Ti7TaC8 [Fm-3m, cubic] | a learned potential, at 300 K with vibrations, on a structure that the potential relaxed and DFT didn't | mean atomic volume at room temperature from a machine-learned force field with lattice vibrations 10.24 A^3/atom